LDA run on cubic Laves phase TiCo2, substitutional antimony on the cobalt site, substitution level 1/16 finished: density of states within about 0.4 eV of the Fermi energy = 1.383 states/eV per atom